First-principles data

rock-salt SrS (Fm-3m), -0.5% uniaxial strain along [001] by PW91 -> directional harmonic mean hole mass ⟨1/mh*⟩⁻¹ 0.520 mₑ
zinc-blende AlAs (F-43m) by PBEsol+D3 -> directional harmonic mean hole mass ⟨1/mh*⟩⁻¹ 0.227 mₑ
rock-salt barium sulfide, (001) in-plane biaxial strain of +1% by DFT-PBEsol -> directional harmonic mean hole mass ⟨1/mh*⟩⁻¹ 0.537 mₑ, Hill shear modulus 25.75 GPa, modulus of elasticity (Hill average) 64.40 GPa, strain energy Es 1.878 meV per atom, average in-plane stress (σxx + σyy)/2 (tensile > 0) 1.093 GPa
GaSc2YN4 (Cmmm) by DFT (r2SCAN) -> directional harmonic mean hole mass ⟨1/mh*⟩⁻¹ 0.401 mₑ